Simulation summary

1. intermetallic MnFe2Ru (#139): HSEsol calculated bandgap 0.00 eV
2. silver barium rhenium oxide (AgBa2ReO6) (#225): HSE06 (remark: doubtful: two programs disagree under PBEsol) calculated bandgap 2.13 eV
3. Sc7InN8 (P4/mmm): HSE06 calculated bandgap 1.06 eV
4. SnHgSeTe (#186): HSE06 calculated bandgap 0.62 eV
5. lead diselenide (#205): HSE06 calculated bandgap 1.01 eV
6. zinc cadmium telluride (ZnCd2Te3) (#156): TPSSh calculated bandgap 1.46 eV
7. cesium iridium oxide (CsIrO2) (#166): HSE06 calculated bandgap 2.93 eV
8. cesium platinum selenide (Cs2Pt3Se4) (#69): r²SCAN50 calculated bandgap 4.75 eV